Ni-In-Sn compound Ni₂In₂Sn (#164) / r²SCAN / calculated band gap E_g 0.00 eV
Sc-Al compound Sc₃Al (#221) / r²SCAN / compression modulus 65 GPa
Zn₃BeSe₄ (zinc beryllium selenide) (#121) / r2SCAN+rVV10 / ρ 5.15 g/cm^3 / ΔE vs. competing phases 8 meV per atom / E_coh per atom 3.31 eV per atom
Na₂Ti₅O₁₀ (sodium titanium oxide) (#10) / r²SCAN / magnetic moment per atom 0.00 μB per atom
Ti₁₀C₉N (#83) / r²SCAN / magnetic moment per atom 0.00 μB per atom
Al₂S₃ (aluminum sulfide) (#167), face: (0 1 2) / a search for surface states (r2SCAN) / calculated total in-gap energy width of surface states 0.04 eV / calculated extent of occupied surface states into the band gap 0.04 eV / calculated extent of unoccupied surface states into the band gap 0.00 eV
CuV₃O₉ (copper vanadium oxide) (#15) / r²SCAN / maximum local magnetic moment 1.03 μ_B / μ_0M_s 0.00 T / min(E_non-FM) − E_FM -31 meV per magnetic atom
Na₂CaMn₂V₂SiO₁₂ (#142) / r²SCAN / modulus of rigidity (G) 61 GPa / elastic modulus (E) 155 GPa
LiCu₄Cd₁₀Ga₅S₂₀ (#3), In_Cd / the study of a defect (r2SCAN, against HSE06's band edges) / mid-gap defect formation energy in the most favourable chemical-potential limit -0.08 eV
V-Ni-Cu compound V₃Ni₉Cu₂ (#65) / r²SCAN / compression modulus 222 GPa
TiS₂ (titanium sulfide) (#166) / r2SCAN+rVV10 / calculated band gap E_g 0.00 eV [observed: TiS2 (CdI2 type, P-3m1): band gap = 0.3 eV (single crystal)]
Ru-Ir-Cu compound Ru₂Ir₂Cu (#164) / r²SCAN / modulus of rigidity (G) 158 GPa / elastic modulus (E) 405 GPa